Calculated properties

According to r2SCAN, C hopping between interstitial positions in V in #229 (at the top of the highest barrier on the 3D diffusion pathway, 8 V neighboring C) (remark: run without spin, though r2SCAN would give the crystal moments) has a d_min(C-V) of 1.97 angstrom, a d(C–nearest ideal V site) of 1.67 angstrom and a C jump distance of 1.49 angstrom.